Calculated properties

InMe3 adsorbed on bare bixbyite In2O3(111) (coverage 0.56 per nm², intact) was studied in ωB97M-V//r2SCAN+rVV10 (remark: not checked against measurements; at best metastable, as a reacted form is lower in r2SCAN+rVV10), where its E<sub>ad</sub> (negative values indicate attraction to the surface) equals -1.61 eV.